formula, space group, case, method, remark, fraction of the ballistic conductance carried by surface states (more than 75% of their weight within 5 Å of the surface) [%]
Ir, Fm-3m, "freestanding 3-nm-thick (110)-oriented thin film, decomposed using atomic-sphere projections, conduction along [1-10] at 300 K, film of 22 atomic planes", r²SCAN, -, 6
Al2Cu, I4/mcm, "freestanding 2.9-nm-thick (100)-oriented thin film, [001] transport at 300 K, 29-atomic-layer slab with two Al-terminated surfaces, each cleaved 1.09 Å above the underlying Al layer, from projections onto atom-centered spheres", r²SCAN, -, 1
Mo, Im-3m, "freestanding 2.9-nm-thick (110)-oriented thin film, 13 atomic planes, ordered array of 7.1 H adatoms per nm² on the upper surface, at 300 K, current flow in the [1-1-1] direction, resolved by projecting onto atom-centered spheres", r²SCAN, -, 12
Cu, Fm-3m, "free-standing 3.04 nm thick (100) film, 17 atomic layers, 300 K, current along [011], by projection on atomic spheres", r²SCAN, -, 3
TiAl, P4/mmm, "free-standing 3.05 nm thick (001) film, indices of the four-atom cell, 15 atomic layers, both faces Al-terminated, 300 K, current along [1-10], by projection on atomic spheres", r²SCAN, -, 5
Nb, Im-3m, "freestanding 2.97-nm-thick (111)-oriented thin film, decomposed using atomic-sphere projections, conduction along [10-1] at 300 K, film of 31 atomic planes", r²SCAN, a slightly lower magnetic state may exist, 0.0
Al, Fm-3m, "freestanding 3.91-nm-thick (111)-oriented thin film, decomposed using atomic-sphere projections, conduction along [10-1] at 300 K, film of 17 atomic planes", r²SCAN, -, 0.0
CoSi2, Fm-3m, "free-standing 3.1 nm thick (100) film, 23 atomic layers, both faces Si-terminated, 300 K, current along [011], by projection on atomic spheres", r²SCAN, -, 16
MoSi2, I4/mmm, "freestanding 2.96-nm-thick (101)-oriented thin film, 30 atomic layers thick, Si surface and Mo subsurface layers 0.99 Å apart on each side before relaxation, [010] transport at 300 K, resolved by projection onto atom-centered spheres", r²SCAN, -, 64
AlCo, Pm-3m, "freestanding 2.96-nm-thick (100)-oriented thin film, 21 atomic layers thick, Al-terminated top and bottom, current in the [010] direction at 300 K, site-projected within atomic spheres", PBEsol, -, 22
Al3Sc, Pm-3m, "freestanding 4.95-nm-thick (111)-oriented thin film, decomposed using atomic-sphere projections, conduction along [10-1] at 300 K, film of 21 atomic planes", r²SCAN, -, 6
Pt, Fm-3m, "freestanding 2.94-nm-thick (100)-oriented thin film, decomposed using atomic-sphere projections, conduction along [011] at 300 K, film of 15 atomic planes", PBEsol, -, 5